DFT results

formula, space group, functional, real part ε_1 of the complex permittivity for 633 nm light, ε_2 at 633 nm
Mg₆RhSb₂, P6̄2m, r²SCAN, -0.40, 15
ThRuH₃, Cmcm, r²SCAN, 13, 9.7
La₂IrPd₃Ge₄, P4̄m2, r²SCAN, -4.2, 15
Ca₂PtZn₆, P3̄m1, r²SCAN, -18, 17
BaTi₂As₂, I4/mmm, r²SCAN, 6.9, 6.7
Y₅HfN₆, C2/m, r²SCAN, 3.6, 0.31
ordered Sn₃AsTe₀.₅S₁.₅, C2/m, r²SCAN+rVV10, 4.6, 31
Li₂BaMg₂Ge₂, R3̄m, r²SCAN, 14, 16